{"formula": "Sm2ZnVO6", "sg": "P4/mmm", "xc": "PET-OMat-S (machine-learned potential)", "lowest q = 0 optical phonon frequency ν_opt (minus sign if imaginary) [1/cm]": -145.0}